With r²SCAN, we obtain for gold-site palladium in AuAg₂Sn (I4̄m2, No. 119) (substitution level 1/8) a lattice parameter along the a axis of 4.334 Å, a unit-cell parameter c of 7.988 Å, a ⟨dNN⟩ (dopant site, 12-fold coordination) of 2.955 Å and a per-atom volume change ΔV/V0 of -0.866 %.
With r²SCAN, we obtain for Pd₄CuIn (C2/m, No. 12) a lattice parameter along the a axis of 8.886 Å, a unit-cell parameter b of 3.818 Å and a unit-cell parameter c of 5.651 Å.